Within HSE06 on r2SCAN+rVV10 geometries, wurtzite Al0.75Sc0.25N containing 2.08 at.% gadolinium relative to total cations (stress-free, one quasi-random Al35Sc12GdN48 cell, uniform polarization reversal through the layered hexagonal structure) (remark: not checked against measurements) is found to have an activation barrier for ferroelectric switching of 125.8 meV per formula unit.
wurtzite Al0.67Sc0.33N with Lu on 4.17% of the cation sites (stress-free, one quasi-random Al30Sc16Lu2N48 cell, uniform polarization reversal through the layered hexagonal structure) was studied in r2SCAN (remark: not checked against measurements), where its activation barrier for ferroelectric switching equals 89.3 meV per formula unit, its energy difference between the reversed and initial states at fixed dopant positions equals 0.6 meV per formula unit and its P_sp (half the switching charge along c) equals 107.0 μC cm⁻².
Within r2SCAN, polar orthorhombic (Pca21) ZrO2 with Sc on 3.12% of the cation sites and Ta on 3.12% of the cation sites (stress-free, one quasi-random Zr30ScTaO64 cell, uniform polarization reversal with the polar and spacer layers swapping roles) (remark: not checked against measurements; another path to the same state is lower) is found to have an activation barrier for ferroelectric switching of 70.4 meV per formula unit.
Within r2SCAN+rVV10, Ga,Sc-codoped polar orthorhombic (Pca2_1) Hf0.5Zr0.5O2 with Ga on 3.12% and Sc on 3.12% of the cation sites and compensating vacancies on 1.56% of the O sites (stress-free, one quasi-random Hf15Zr15GaScO63 cell, lowest unconstrained path found for polarization reversal in 32 formula units) (remark: not checked against measurements) is found to have an activation barrier for ferroelectric switching of 44.8 meV per formula unit.
Within HSE06 on r2SCAN+rVV10 geometries, polar orthorhombic (space group No. 29, Pca2_1) ZrO2 containing V on 12.5% of cation sites and compensating cation-site vacancies on 3.12% of cation sites (stress-free, one quasi-random Zr27V4O64 cell, uniform polarization reversal through the tetragonal structure) (remark: not checked against measurements; the tetragonal structure is distorted) is found to have an activation barrier for ferroelectric switching of 78.2 meV per formula unit.
Within r2SCAN+rVV10, wurtzite AlN containing 16.7 at.% erbium relative to total cations (stress-free, one quasi-random Al40Er8N48 cell, lowest unconstrained path found for polarization reversal in 48 formula units) (remark: not checked against measurements) is found to have an activation barrier for ferroelectric switching of 67.9 meV per formula unit.
Within LDA, Ca-Ge co-doped wurtzite GaN with 16.7% Ca and 16.7% Ge on the cation sites (stress-free, one quasi-random Ga32Ca8Ge8N48 cell, uniform polarization reversal through the layered hexagonal structure) (remark: not checked against measurements) is found to have an activation barrier for ferroelectric switching of 366.5 meV per formula unit, an energy difference between the reversed and initial states at fixed dopant positions of -2.0 meV per formula unit and a P_sp (half the switching charge along c) of 127.6 μC cm⁻².
wurtzite GaN containing 8.33 at.% lanthanum relative to total cations ((0001) film at 0% biaxial strain, one quasi-random Ga44La4N48 cell, lowest unconstrained path found for polarization reversal in 48 formula units) was studied in LDA (remark: not checked against measurements), where its activation barrier for ferroelectric switching equals 89.0 meV per formula unit.